Computed values

When an In atom (bonded to 6 O; 3.92 Å from the defect) at an O vacancy (charge +2; the missing O was bonded to 2 In and 2 Zn; nearest metals In at 2.3 Å, In at 2.5 Å, Zn at 2.5 Å, Zn at 2.7 Å and Zn at 2.8 Å) in amorphous In-Ga-Zn oxide (In:Ga:Zn = 5:1:3) is calculated with r²SCAN (remark: not checked against measurements; a learned potential made the glass; includes a lasting rearrangement of the glass; without the cell's charged background, about 0.2 eV higher per unit of positive charge; with the core hole its sign may differ), the initial-state In 1s core-level binding energy shift relative to the In average in the defect-free film is -0.23 eV and the initial-state chemical shift of the In 1s XPS binding energy from the same atom's defect-free value is 0.43 eV.
When an In atom (bonded to 5 O; 3.22 Å from the defect) at interstitial H (charge +1; as a hydroxyl; nearest metals Ga at 2.3 Å, Ga at 2.6 Å, In at 2.6 Å, In at 3.0 Å and Ga at 3.0 Å) in non-crystalline In–Ga–Zn oxide with [In]:[Ga]:[Zn] = 2:3:1 is calculated with r²SCAN (remark: not checked against measurements; a learned potential made the glass; without the cell's charged background, about 0.2 eV higher per unit of positive charge; with the core hole its sign may differ), the initial-state In 1s core-level binding energy shift relative to the In average in the defect-free film is 0.41 eV and the initial-state chemical shift of the In 1s XPS binding energy from the same atom's defect-free value is 0.10 eV.
When an In atom (bonded to 5 O; 2.88 Å from the defect) at an O vacancy holding two H (charge +2; as one H on metal and a hydroxyl; the missing O was bonded to 4 In; nearest metals In at 1.9 Å, In at 2.0 Å, In at 2.4 Å, In at 2.6 Å and In at 3.3 Å) in amorphous indium-zinc oxide (2:1 In:Zn) is calculated with r²SCAN (remark: not checked against measurements; a learned potential made the glass; includes a lasting rearrangement of the glass; without the cell's charged background, about 0.2 eV higher per unit of positive charge; with the core hole its sign may differ), the initial-state In 1s core-level binding energy shift relative to the In average in the defect-free film is 0.47 eV and the initial-state chemical shift of the In 1s XPS binding energy from the same atom's defect-free value is 0.12 eV.
When an In atom (bonded to 5 O; to 6 O without the defect; 2.65 Å from the defect) at an O vacancy (charge +2; the missing O was bonded to 2 In and 1 Ga; nearest metals Ga at 2.6 Å, In at 2.6 Å, In at 2.8 Å, In at 3.2 Å and In at 3.4 Å) in amorphous indium-gallium oxide (2:1 In:Ga) is calculated with r²SCAN (remark: not checked against measurements; a learned potential made the glass; includes a lasting rearrangement of the glass; without the cell's charged background, about 0.2 eV higher per unit of positive charge; with the core hole its sign may differ), the initial-state In 1s core-level binding energy shift relative to the In average in the defect-free film is 0.33 eV and the initial-state chemical shift of the In 1s XPS binding energy from the same atom's defect-free value is 0.26 eV.
When an In atom (bonded to 6 O; 2.57 Å from the defect) at interstitial H (charge -1; as a hydroxyl; nearest metals In at 2.5 Å, In at 2.6 Å, In at 2.6 Å, In at 2.8 Å and In at 2.9 Å) in amorphous indium-zinc oxide (5:1 In:Zn) is calculated with r²SCAN (remark: not checked against measurements; a learned potential made the glass; it may ionize in a larger cell; metals trap two of the electrons, and in HSE06 such forms are almost never as stable as charge +1; without the cell's charged background, about 0.2 eV higher per unit of positive charge; with the core hole its sign may differ), the initial-state In 1s core-level binding energy shift relative to the In average in the defect-free film is 0.07 eV and the initial-state chemical shift of the In 1s XPS binding energy from the same atom's defect-free value is 0.43 eV.
When an In atom (neighbours O at 2.05, 2.17, 2.19, 2.27 and 2.29 Å; nearest metal Zn at 2.96 Å; 3.04 Å from the defect) at interstitial H (charge +1; as a hydroxyl; nearest metals Zn at 2.3 Å, Zn at 2.5 Å, In at 2.8 Å, In at 2.8 Å and In at 3.0 Å) in amorphous indium-zinc oxide (1:3 In:Zn) is calculated with r²SCAN (remark: not checked against measurements; a learned potential made the glass; includes a lasting rearrangement of the glass; without the cell's charged background, about 0.2 eV higher per unit of positive charge; with the core hole its sign may differ), the initial-state In 1s core-level binding energy shift relative to the In average in the defect-free film is 0.40 eV and the initial-state chemical shift of the In 1s XPS binding energy from the same atom's defect-free value is 0.41 eV.
When an In atom (bonded to 5 O and 1 H; to 5 O without the defect; 1.95 Å from the defect) at interstitial H (charge -1; as H on metal; nearest metals Zn at 1.9 Å, In at 1.9 Å, In at 2.1 Å, In at 3.1 Å and In at 3.2 Å) in non-crystalline In–Ga–Zn oxide with [In]:[Ga]:[Zn] = 3:1:1 is calculated with r²SCAN (remark: not checked against measurements; a learned potential made the glass; usually not the lowest form at this charge; includes a lasting rearrangement of the glass; without the cell's charged background, about 0.2 eV higher per unit of positive charge; with the core hole its sign may differ), the initial-state In 1s core-level binding energy shift relative to the In average in the defect-free film is 0.09 eV and the initial-state chemical shift of the In 1s XPS binding energy from the same atom's defect-free value is -0.15 eV.
We ran r²SCAN on an In atom (bonded to 5 O; 3.85 Å from the defect) at an O vacancy with one H 2.3 Å away (charge -1; as H on metal; the missing O was bonded to 4 In; the metals nearest to the vacant site are Ga at 1.6 Å, In at 2.2 Å, In at 2.3 Å, In at 2.6 Å and In at 3.7 Å) in amorphous In-Ga oxide (In:Ga = 3:1) (remark: not checked against measurements; a learned potential made the glass; it may ionize in a larger cell; metals trap two of the electrons, and in HSE06 such forms are almost never as stable as charge +1; without the cell's charged background, about 0.2 eV higher per unit of positive charge; with the core hole its sign may differ) and found that its initial-state In 1s core-level binding energy shift relative to the In average in the defect-free film is 0.54 eV and its initial-state chemical shift of the In 1s XPS binding energy from the same atom's defect-free value is 0.41 eV.
We ran r²SCAN on an In atom (bonded to 5 O; 2.62 Å from the defect) (the lower in shift of 2 such) at interstitial H (charge +1; as a hydroxyl; nearest metals In at 2.6 Å, In at 2.6 Å, In at 2.6 Å, Zn at 2.7 Å and Zn at 3.0 Å) in amorphous InGaZnO4 (cooled at 3 K/ps) (remark: not checked against measurements; a learned potential made the glass; without the cell's charged background, about 0.2 eV higher per unit of positive charge; with the core hole its sign may differ) and found that its initial-state In 1s core-level binding energy shift relative to the In average in the defect-free film is 0.35 eV and its initial-state chemical shift of the In 1s XPS binding energy from the same atom's defect-free value is 0.15 eV.
When an In atom (bonded to 6 O; 3.06 Å from the defect) at interstitial H (charge -1; as H on metal; nearest metals In at 1.8 Å, In at 2.6 Å, In at 2.9 Å, In at 3.0 Å and In at 3.1 Å) in non-crystalline In–Ga–Zn oxide with [In]:[Ga]:[Zn] = 10:1:1 is calculated with r²SCAN (remark: not checked against measurements; a learned potential made the glass; the structure isn't a minimum in HSE06; usually not the lowest form at this charge; without the cell's charged background, about 0.2 eV higher per unit of positive charge; with the core hole its sign may differ), the initial-state In 1s core-level binding energy shift relative to the In average in the defect-free film is -0.23 eV and the initial-state chemical shift of the In 1s XPS binding energy from the same atom's defect-free value is 0.01 eV.
When an In atom (bonded to 4 O and 1 H; to 5 O without the defect; 2.26 Å from the defect) at an O vacancy holding one H (charge +1; as H on metal; the missing O was bonded to 3 In and 1 Ga; nearest metals Ga at 1.7 Å, In at 2.4 Å, In at 2.4 Å, In at 2.8 Å and Zn at 3.5 Å) in amorphous In-Ga-Zn oxide (In:Ga:Zn = 5:1:6) is calculated with r²SCAN (remark: not checked against measurements; a learned potential made the glass; without the cell's charged background, about 0.2 eV higher per unit of positive charge; with the core hole its sign may differ), the initial-state In 1s core-level binding energy shift relative to the In average in the defect-free film is 0.05 eV and the initial-state chemical shift of the In 1s XPS binding energy from the same atom's defect-free value is 0.41 eV.
We ran r²SCAN on an In atom (with a share of the trapped electrons; neighbours O at 2.13, 2.18, 2.22, 2.25 and 2.62 Å; nearest metal Zn at 2.74 Å; 1.96 Å from the defect) at an O vacancy (charge 0; the missing O was bonded to 3 In and 1 Zn; nearest metals Zn at 1.6 Å, In at 2.0 Å, In at 2.0 Å, In at 2.9 Å and In at 3.1 Å) in amorphous indium-zinc oxide (1:1 In:Zn) (remark: not checked against measurements; a learned potential made the glass; with the core hole its sign may differ) and found that its initial-state In 1s core-level binding energy shift relative to the In average in the defect-free film is 0.44 eV and its initial-state chemical shift of the In 1s XPS binding energy from the same atom's defect-free value is 0.34 eV.
We ran r²SCAN on an In atom (bonded to 6 O; 3.98 Å from the defect) at interstitial H (charge -1; as a hydroxyl; nearest metals In at 2.5 Å, In at 2.5 Å, Ga at 2.5 Å, Ga at 2.6 Å and In at 2.6 Å) in amorphous indium-gallium oxide (1:2 In:Ga) (remark: not checked against measurements; a learned potential made the glass; metals trap two of the electrons, and in HSE06 such forms are almost never as stable as charge +1; without the cell's charged background, about 0.2 eV higher per unit of positive charge; with the core hole its sign may differ) and found that its initial-state In 1s core-level binding energy shift relative to the In average in the defect-free film is -0.28 eV and its initial-state chemical shift of the In 1s XPS binding energy from the same atom's defect-free value is -0.07 eV.
When an In atom (bonded to 6 O; 3.66 Å from the defect) at an O vacancy (charge +2; the missing O was bonded to 4 In; nearest metals In at 2.3 Å, In at 2.5 Å, In at 2.5 Å, In at 2.7 Å and In at 3.7 Å) in In2O3 in the amorphous state is calculated with r²SCAN (remark: not checked against measurements; a learned potential made the glass; without the cell's charged background, about 0.2 eV higher per unit of positive charge; with the core hole its sign may differ), the initial-state In 1s core-level binding energy shift relative to the In average in the defect-free film is -0.13 eV and the initial-state chemical shift of the In 1s XPS binding energy from the same atom's defect-free value is 0.11 eV.
When an In atom (bonded to 5 O; to 6 O without the defect; 3.77 Å from the defect) at an O vacancy with one H 3.3 Å away (charge -1; as H on metal; the missing O was bonded to 1 In and 2 Ga; the metals nearest to the vacant site are In at 1.5 Å, Ga at 1.7 Å, Ga at 2.7 Å, Ga at 3.5 Å and In at 3.7 Å) in amorphous indium-gallium oxide (1:1 In:Ga) is calculated with r²SCAN (remark: not checked against measurements; a learned potential made the glass; metals trap two of the electrons, and in HSE06 such forms are almost never as stable as charge +1; without the cell's charged background, about 0.2 eV higher per unit of positive charge; with the core hole its sign may differ), the initial-state In 1s core-level binding energy shift relative to the In average in the defect-free film is -0.28 eV and the initial-state chemical shift of the In 1s XPS binding energy from the same atom's defect-free value is 0.14 eV.
We ran r²SCAN on an In atom (bonded to 5 O; 2.83 Å from the defect) at interstitial H (charge -1; as a hydroxyl; nearest metals In at 2.6 Å, In at 2.7 Å, In at 2.8 Å, Zn at 3.2 Å and In at 3.2 Å) in non-crystalline In–Ga–Zn oxide with [In]:[Ga]:[Zn] = 4:1:1 (remark: not checked against measurements; a learned potential made the glass; it may ionize in a larger cell; metals trap two of the electrons, and in HSE06 such forms are almost never as stable as charge +1; without the cell's charged background, about 0.2 eV higher per unit of positive charge; with the core hole its sign may differ) and found that its initial-state In 1s core-level binding energy shift relative to the In average in the defect-free film is 0.34 eV and its initial-state chemical shift of the In 1s XPS binding energy from the same atom's defect-free value is -0.06 eV.